Computed values

cubic B$_{4}$SbP$_{3}$ (space group P$\bar{4}$3m, no. 215) by PBE+D4 → atomic volume 12.8 A^3/atom